First-principles data

| formula | symmetry | theory | result |
|---|---|---|---|
| TiMnPt$_{14}$ | P4/mmm, #123 | r²SCAN | volume 15.1 Å³/atom |
| Sr6BiP2I3 | C2/m | r2SCAN+rVV10 | formation energy -1.60 eV/atom |
| La4Ni2Zn3 | C2/m | r²SCAN | electrons per atom (filled shells, Zn 3d) 9.9; band centre from the Fermi level (filled shells, Zn 3d) -7.20 eV |
| C$_{11}$H$_{9}$CuN$_{2}$O$_{6}$P | P$\bar{1}$, #2 | r2SCAN+rVV10 | electrons per atom (filled shells, C 2p) 2.6; band centre from the valence band top (filled shells, C 2p) -5.46 eV; electrons per atom (filled shells, P 3p) 1.1; band centre from the valence band top (filled shells, P 3p) -6.13 eV; electrons per atom (filled shells, O 2p) 4.9; band centre from the valence band top (filled shells, O 2p) -3.70 eV |
| Mn$_{2}$RhI$_{6}$ | C2/m, #12 | r2SCAN+U+rVV10 shifted to the HSE06 gap | calculated onset above band gap 0.50 eV; onset of direct absorption at 10 per μm 2.17 eV; direct absorption at 589 nm 5.7 per μm; efficiency of an ideal solar cell 0.5 μm thick by direct absorption 21.4 % |
| ScPd5Si | P4/mmm | r²SCAN | colour CIELAB (L*) 82; colour CIELAB (a*) -3; colour CIELAB (b*) 1; colour CIELAB (C*) 3 |
| Sc$_{6}$Ru$_{5}$Zn | Immm, #71 | r²SCAN | mean Bader charge (Sc) 1.48 e; mean Bader charge (Ru) -1.60 e; mean Bader charge (Zn) -0.87 e |
| Mg$_{2}$Pd$_{3}$P | R$\bar{3}$m, #166 | r²SCAN | mean Bader basin volume (Mg) 6.3 Å³; mean Bader basin volume (Pd) 21.8 Å³; mean Bader basin volume (P) 16.7 Å³ |
| CaRuO3 | Pnma | r²SCAN | reflectance (450 nm) 29 %; reflectance (550 nm) 24 %; reflectance (633 nm) 18 %; reflectance (650 nm) 17 % |
| Ta4CrMn | P4/mmm | r²SCAN | absorption of a small sphere in water (400 to 700 nm) 8.9 μm²/μm³; absorption of a small sphere in water (700 to 1350 nm) 4.4 μm²/μm³ |
| YAuZn$_{2}$ | Cmcm, #63 | r²SCAN | absorption of a small sphere in water (400 to 700 nm) 18 μm²/μm³; absorption of a small sphere in water (700 to 1350 nm) 5.9 μm²/μm³ |
| Cu$_{5}$SnO$_{4}$(BO$_{3}$)$_{2}$ | P2$_{1}$/c, #14 | HSE06 | calculated band gap 3.40 eV |
| Sc$_{4}$P$_{3}$ | I$\bar{4}$3d, #220 | r²SCAN | volume 17.8 Å³/atom |
| Sc2CBi | R-3m | r²SCAN | reflectance (450 nm) 49 %; reflectance (550 nm) 50 %; reflectance (633 nm) 50 %; reflectance (650 nm) 50 % |
| RhPt$_{8}$Ga$_{6}$ | R$\bar{3}$, #148 | r²SCAN | colour CIELAB (L*) 79; colour CIELAB (a*) 0.00; colour CIELAB (b*) 4; colour CIELAB (C*) 4 |
| Eu$_{3}$GaO$_{6}$ | Cmc2$_{1}$, #36 | r²SCAN | elastic constant (C44) 54.9 GPa; elastic constant (C55) 48.8 GPa; elastic constant (C66) 44.5 GPa |